Calculated properties

compound & method & d(Sc–N) in the adsorbate [angstrom] & d(C–N) in the adsorbate [angstrom] \\
\hline
Sc(CH3NCH2)/ScSi(010) (Sc/Si-terminated, axis convention c < a < b) & rev-vdW-DF2 & 2.12 & 1.46 \\